First-principles data

[r2SCAN] Ag9GaS6 (P1): electron effective mass for density of states calculations = 0.12 mₑ, effective DOS Nc (T = 300 K) = 1e+18 cm⁻³, energy separation to the next conduction band = 2.36 eV, hole eff. mass = 1.3 mₑ, density-of-states mass md* for holes = 2.1 mₑ, hole effective density of states (Nv) at room temperature = 7.7e+19 cm⁻³